Computed values

compound, symmetry, case, functional, remark, result
As2Se3 (amorphous), -, "reaction As-Se + H2 → As-H + H-Se of one molecule with one As-Se bond, at one 2.46 Å bond picked as typical, with the attacked As bonded to 3 Se, and the leaving Se to 1 Se and 1 As at an angle of 108° to the bond", r²SCAN+rVV10, a learned potential made the glass; other bonds change too, zero-point correction to the transition-state energy (relative to the free gas and the empty glass) 0.08 eV
amorphous indium gallium zinc oxide with an atomic ratio of In:Ga:Zn = 1:3:2, -, "H atom (neighbours In at 1.79 Å (which has 4 O), Zn at 2.11 Å (4 O); nearest O at 2.52 and 2.66 Å) at an O vacancy with one H 2.5 Å away (charge -1; as H on metal; the missing O was bonded to 2 In, 1 Ga and 1 Zn; the metals nearest to the vacant site are In at 1.8 Å, In at 1.9 Å, Ga at 2.3 Å, Zn at 2.5 Å and Zn at 3.7 Å)", HSE06 on r²SCAN geometries, "such values missed their lab check, which had only other elements; a learned potential made the glass; metals trap two of the electrons, and in HSE06 such forms are almost never as stable as charge +1", quadrupole coupling C_Q of ²H 0.048 MHz; field-gradient asymmetry η 0.29
adsorbate-free Rh(111) surface, -, "ordered monolayer of the alcohol C10H5F17O (R-OH → RO* + ½ H2, R = 1H,1H,2H,2H-perfluorodecyl), packing density 2.3 molecules/nm², 1 per supercell", rev-vdW-DF2, this kind of calculation missed its lab check; such changes were mostly too negative, change in work function on coating -0.07 eV
gaseous Ir(hfac)(C2H4), -, name: (ethylene)(hexafluoroacetylacetonato)iridium, G0W0@ωB97X-D3(BJ)//ωB97X-D3(BJ), not checked against measurements, "binding energy of occupied level 31 (counted from the highest, with levels of like energy grouped) 33.1 eV; binding energy of occupied level 32 (counted from the highest, with levels of like energy grouped) 38.4 eV; binding energy of occupied level 34 (counted from the highest, with levels of like energy grouped) 41.1 eV"
amorphous gallium zinc oxide with an atomic Ga:Zn ratio of 5:1, -, "O atom (bonded to 3 Ga and 1 Zn; 3.44 Å from the defect) at an O vacancy holding two H (charge 0; as two H on metals; the missing O was bonded to 3 Ga; nearest metals Ga at 1.8 Å, Ga at 2.1 Å, Ga at 2.2 Å, Ga at 3.1 Å and Zn at 3.4 Å)", HSE06 on r²SCAN geometries, such values missed their lab check; a learned potential made the glass, quadrupole coupling C_Q of ¹⁷O 1.86 MHz
amorphous GeSe2 with one added Al atom, -, "q = +3, midgap Fermi level, mean over the most stable site in each supercell", PBEsol on r²SCAN geometries, not checked against measurements; a learned potential made the glass; the guest binds to a flaw of the glass in some cells, solution energy (against bulk Al) 0.27 eV; solution energy (against a free Al atom) -3.53 eV
the reaction SiCl2N(CH3)2* → N(CH3)2* + SiCl2* on Si-terminated Mo5Si3(110), -, -, harmonic transition-state theory on r²SCAN+rVV10//rev-vdW-DF2, the same calculation in rev-vdW-DF2 missed its lab check on barriers, "log10 of the forward rate constant in s⁻¹ (200 °C) 7.1; log10 of the forward rate constant in s⁻¹ (300 °C) 8.3; log10 of the forward rate constant in s⁻¹ (400 °C) 9.2; log10 of the backward rate constant in s⁻¹ (300 °C, per site at unit coverages) 2.8"
3C-SiC, F-43m, "Ba on Si's site, charge +2, 4 unpaired electrons", PBEsol (partly with r²SCAN force constants) + T-matrix, not checked against measurements; the defect's scattering is probably a little low; a charged defect's resonance can depend on the cell's size; leaves out scattering by the defect's spin or reorientation, "lowest resonant phonon-scattering frequency (sharp or broad, from the scattering phase shifts) 2.9 THz"
regular Si-Si bond with added H and OH near the interface of SiO2 on Si0.5Ge0.5(001) strained to Si, -, "located in Si0.5Ge0.5, interface 1 at a distance of 1.6 Å", HSE, one site in one model; a lower structure may be missing; its rebonding leaves an atom further out short of a bond; its depth differs with its charge; not checked against measurements, binding energy (positive if bound) relative to a free H atom and a free OH radical (charge +1 before and after) 6.06 eV
one molybdenum atom adsorbed on the (321) surface of molybdenum already carrying 16.2 oxygen atoms per square nanometer, -, lateral cell area: 1.11 nm², rev-vdW-DF2, this method missed its lab check on clean surfaces, formation energy (against Mo(s)) 1.22 eV; change in adsorption energy from the clean surface (positive if weaker) 0.69 eV
the aqueous cleavage of the Si-Si bond of SiH(NH2)2-SiH3 (a cluster model of silicon-rich nitride) by HF, -, "3 further explicit waters, etchant at 1 mol/L, associative path", LC-ωPBE-D3(BJ)/SMD//B3LYP-D4, this method missed its lab check, "Gibbs energy of the reactant complex relative to the separated reactants (25 °C) 1.7 kJ/mol; Gibbs energy of the first transition state relative to the separated reactants (Si-F forms, 25 °C) 7.0 kJ/mol; Gibbs energy of the first intermediate relative to the separated reactants (adduct, 25 °C) -44.2 kJ/mol; Gibbs energy of the second intermediate relative to the separated reactants (adduct, 25 °C) 5.4 kJ/mol; Gibbs energy of the third transition state relative to the separated reactants (Si-O forms, 25 °C) 17.0 kJ/mol; Gibbs energy of the third intermediate relative to the separated reactants (adduct, 25 °C) -65.6 kJ/mol"
gaseous ScCp2H, -, name: bis(cyclopentadienyl)hydridoscandium, ωB97M-V//ωB97X-D3(BJ), -, H 1s share of the orbital emptied by vertical ionization 55 %; Sc 3d share of the orbital emptied by vertical ionization 24 %; C 2p share of the orbital emptied by vertical ionization 9 %; Sc 4s share of the orbital emptied by vertical ionization 8 %; share of the orbital emptied by vertical ionization that lies outside the free atoms' occupied shells 4 %; root-mean-square radius of the orbital emptied by vertical ionization 1.6 Å